We ran r2SCAN meta-GGA on Sc3Pt7Si4 (space group C2/m, monoclinic) and found that its states at the Fermi level is 0.41 per eV per atom.
We ran r2SCAN meta-GGA on HfNbSnC (space group P6_3mc, hexagonal) and found that its states at the Fermi level is 0.57 per eV per atom.
When Au3Bi4 (space group C2/m, monoclinic) is calculated with r2SCAN+rVV10, the states at the Fermi level is 0.44 per eV per atom.
When ordered Mg2.5Zn0.5In (space group I4/mmm, tetragonal) is calculated with r2SCAN meta-GGA, the states at the Fermi level is 0.33 per eV per atom.
When CaPt5As (space group R-3, rhombohedral) is calculated with r2SCAN meta-GGA, the states at the Fermi level is 0.55 per eV per atom.
We ran r2SCAN meta-GGA on Ba6AuGa2N (space group P2_1/c, monoclinic) and found that its states at the Fermi level is 0.40 per eV per atom.
We ran r2SCAN meta-GGA on VRh3Al2 (space group P4/mmm, tetragonal) and found that its states at the Fermi level is 0.36 per eV per atom.
When YIrAl4Ge2 (space group R-3m, rhombohedral) is calculated with r2SCAN meta-GGA, the states at the Fermi level is 0.24 per eV per atom.